First-principles data

Q: What does ωB97X-D3(BJ) give for the transition state of the gas-phase ligand exchange MoO2(acac)2 + AlH3 → MoH(O)2(acac) + AlH2(acac) (singlet path; acac: acetylacetonate)?
A: The magnitude of the imaginary frequency is 222 cm-1, the Mo-Al distance (additional bond between the two reactants) is 2.82 Å, the Mo-Al Mayer bond order (additional bond between the two reactants) is 0.24, the O-Al distance (additional bond between the two reactants) is 1.76 Å, the O-Al Mayer bond order (additional bond between the two reactants) is 0.89 and the total Hirshfeld charge on the first reactant's atoms is 0.02 e.

Task: estimate the RPBE-D3//r²SCAN+rVV10 result for adsorbed SiH4 on a bare monoclinic ZrO2 (001) surface (molecular adsorbate, areal density 0.93 nm⁻²) (remark: not checked against measurements; the surface is metastable, as it has a lower form; at best metastable, as a reacted form is lower in r2SCAN+rVV10; a bond of the surface opens).
Answer: adsorption energy (negative if bound) -0.93 eV

Task: estimate the RPBE//rev-vdW-DF2 result for adsorbed CH3NC(CH3)N on the Ru/Si-terminated (110) surface of CsCl-type RuSi (remark: the same calculation in rev-vdW-DF2 missed its lab check).
Answer: formation energy (against CH4(g), NH3(g) and H2(g)) 4.85 eV

Task: estimate the transition-state theory on rev-vdW-DF2//r²SCAN+rVV10 result for the reaction HfCp(NMe2)3 → C11H22HfN3* + H* (by C-H scission; HfCp(NMe2)3 = (cyclopentadienyl)tris(dimethylamido)hafnium) at a full inhibitor layer of butanal (bound by butanal → C4H7O* + ½ H2; 3.8 per nm²) on clean ruthenium (0001) surface (cell footprint 1.57 nm², gas pressure set to 10 Pa) (remark: not checked against measurements; a product has no bond to the surface, and might desorb; an unconfirmed saddle; assumes that the H is carried off; with estimated vibrations).
Answer: log10 of the net rate per site in s⁻¹, ignoring competing reactions (150 °C) -12.2, log10 of the net rate per site in s⁻¹, ignoring competing reactions (250 °C) -11.2 and log10 of the net rate per site in s⁻¹, ignoring competing reactions (350 °C) -10.5

Task: estimate the PBEsol ΔSCF on HSE06 geometries result for an N atom (bonded to 1 H at 1.02 Å, 2 Al at 1.90 Å and 1 Ga at 1.95 Å; 0.9 Å into the Al0.25Ga0.75N from the interface at the N face (000-1) of Al0.25Ga0.75N) in a stack of SiO2 on the polar faces of Al0.25Ga0.75N (remark: atoms' shifts narrowly missed their lab check; one small model of the interface).
Answer: core-level N 1s binding-energy shift (relative to the mean line inside the Al0.25Ga0.75N) 0.68 eV, initial-state part of the N 1s shift (relative to the mean line inside the Al0.25Ga0.75N) -0.12 eV and final-state (screening) part of the N 1s shift (relative to the mean line inside the Al0.25Ga0.75N) 0.80 eV

Task: estimate the r2SCAN result for (La, W) co-doped monoclinic Hf0.5Zr0.5O2 (P21/c) with 12.5% La and 6.25% W on the cation sites (fully relaxed, single Hf13Zr13La4W2O64 SQS) (remark: not checked against measurements; the monoclinic phase is strongly distorted).
Answer: shortest edge of the pseudocubic cell 5.162 Å, middle edge of the pseudocubic cell 5.227 Å and longest edge of the pseudocubic cell 5.495 Å

Q: What does r2SCAN give for the polar Pca2₁ phase of Hf0.5Zr0.5O2 with 3.12 cat.% Al and 3.12 cat.% Ta (cell relaxed to zero stress, single Hf15Zr15AlTaO64 SQS, all units switched together through Pbcm, oxygen penetrating the cation planes) (remark: not checked against measurements)?
A: The switching barrier is 159.7 meV per formula unit, the energy of the reversed state relative to the start, with the dopants left in place is -1.3 meV per formula unit and the spontaneous polarization (half the charge switched along c) is 72.1 μC/cm².

Q: What does transition-state theory on r²SCAN+rVV10 give for the reaction [C6H6N]* + MoCl5 → Cl* + [C6H6N]MoCl4 at a full inhibitor layer of aniline (bound by aniline + OH* → C6H6N* + H2O; 4.2 per nm²), less one molecule per cell, on Cu2O(100) with 5.6 bridging OH per 100 Å² (model for the native oxide on copper) (cell footprint 1.43 nm², gas pressure set to 10 Pa) (remark: not checked against measurements; a structure isn't fully relaxed; from a constrained structure, not a true saddle; the adsorbed precursor is ionized, so this holds only at about one per cell; with estimated vibrations)?
A: The log10 of the prefactor of the reaction from the adsorbed state in s⁻¹ (400 °C) is 12.0 and the log10 of the rate constant of the reaction from the adsorbed state in s⁻¹ (400 °C) is -0.2.